First-principles data

Compound & Symmetry & System & Method & Result \\
\hline
defect chalcopyrite CdAl2S4 & #82 & (100)-oriented surface & r2SCAN meta-GGA & ionisation energy 6.64 eV \\
MgHgTe2 & R3m & neutral Mg vacancy, Mg-rich & r2SCAN+rVV10 & defect formation energy 3.59 eV \\